Simulation summary

NH2/Re(0001), clean surface, molecular adsorbate, areal density 0.95 nm⁻²; r2SCAN+rVV10; shortest bond length between an N atom of the adsorbate and an Re atom of the surface: 2.14 Å; maximum change in N–H bond length upon adsorption: -0.011 Å